{"compound": "Al9Ru2Y3", "space_group": "Immm, No. 71", "system": "neutral vacant Al site (9-fold site), pure-element reservoirs, 42-atom supercell", "method": "r²SCAN", "ΔE_f [eV]": 2.17}
{"compound": "AlIr2HfSr", "space_group": "I-4m2, No. 119", "system": "substitutional Zr on the Hf site, 1 of 5 replaced", "method": "PET-MAD-S 1.6 (machine-learned potential)", "energy of substitution [eV]": 0.03}
{"compound": "ordered Cd0.5Hg0.5S", "space_group": "Pna2_1, No. 33", "system": "(100) facet, 14.3 Å thick", "method": "r²SCAN", "ionization energy [eV]": 5.96}
{"compound": "SnZrTe4", "space_group": "Cmc2_1, No. 36", "system": "two-dimensional structure, 1L", "method": "rev-vdW-DF2", "remark": "doubtful: two programs disagree under rev-vdW-DF2", "CBM effective mass [mₑ]": 0.63}
{"compound": "Mg3IrCu2", "space_group": "P-3m1", "system": "Ni substituting for Cu (site 3 of 3), 1 in 12", "method": "DFT-LDA", "DOS near E_F (about ±0.4 eV) [states/eV per atom]": 0.352}
{"compound": "Ga4ZnAu3La2", "space_group": "P-4m2, No. 115", "method": "r2SCAN+SOC", "DOS near E_F (about ±0.4 eV) [states/eV per atom]": 0.418}
{"compound": "AlGa3P2Sb2", "space_group": "C2, No. 5", "system": "neutral Ga-on-Sb antisite, 32-atom supercell", "method": "MS0", "remark": "doubtful: the moment doesn't fit the electron count, so bands are partly filled on this k-mesh", "cell spin magnetic moment [μ_B]": 1.222, "largest local spin magnetic moment μ_spin [μ_B]": 0.181}
{"compound": "Sc3O", "space_group": "R-3c, No. 167", "system": "(10-10) facet, 8.1 Å thick", "method": "HSE", "DOS near E_F (about ±0.2 eV) [states/eV per atom]": 0.715}
{"compound": "beta-GaS", "space_group": "P6_3/mmc, No. 194", "system": "substitutional Cr on the Ga site, 1 of 16 replaced", "method": "RS-DDH", "calculated largest spacing between adjacent energy levels near the Fermi level [eV]": 0.579, "calculated HOMO-LUMO energy gap ΔE_HL [eV]": 0.000, "cell spin magnetic moment [μ_B]": 3, "largest local spin magnetic moment μ_spin [μ_B]": 3.245, "expt.": "undoped GaS (P63/mmc): band gap = 2.5 eV"}
{"compound": "Al2Co2Ti", "space_group": "R3m, No. 160", "system": "(11-20) facet, 6.9 Å thick", "method": "GGA-PBEsol", "remark": "doubtful: the cells may differ in a second way, such as a distortion that only some of them made, so their differences needn't come from the stated change", "surface formation energy [J m-2]": 1.72}
{"compound": "SrAu2In", "space_group": "R-3m", "system": "Zn substituting for In, 1 in 8", "method": "r²SCAN", "lattice parameter a [Å]": 4.731, "c-axis lattice parameter [Å]": 15.57, "⟨d_NN⟩ (dopant site, 6-fold coordination) [Å]": 2.712, "change in average atomic volume [%]": -0.863}
{"compound": "ZnRh2Ir", "space_group": "I4/mmm, No. 139", "system": "substitutional Ni on the Ir site, 1 of 8 replaced", "method": "TM", "DOS near E_F (about ±0.4 eV) [states/eV per atom]": 0.853}
{"compound": "Bi5SbTe2S7", "space_group": "Cm, No. 8", "method": "MACE-MPA-0+D3(BJ) (machine-learned potential)", "G_VRH [GPa]": 15.68, "Hill Young's modulus E_H [GPa]": 40.51, "Γ-point frequency of the computational cell's topmost phonon branch [1/cm]": 263.9, "formation energy referenced to the Cm phases of Bi5SbTe9 and Bi5SbS9 [meV atom⁻¹]": -1.718, "Poisson's ratio (Voigt–Reuss–Hill average)": 0.292}
{"compound": "Sr2SiO4", "space_group": "Fddd, No. 70", "system": "(010) facet, 12.7 Å thick", "method": "HSE", "ionization energy [eV]": 5.83}
{"compound": "Ba2PoMnO6", "space_group": "Fm-3m, No. 225", "system": "(110) facet, 11.6 Å thick", "method": "vdW-DF-C09", "remark": "not the ground state", "E_vac − E_CBM [eV]": 3.50}
{"compound": "CaAsP", "space_group": "Pm", "method": "r²SCAN", "Poisson's ratio (Voigt–Reuss–Hill average)": 0.243, "longitudinal sound velocity v_l (polycrystalline) [km/s]": 5.148, "v_t (polycrystal) [km/s]": 2.998, "Debye temperature derived from elastic moduli [K]": 354.5}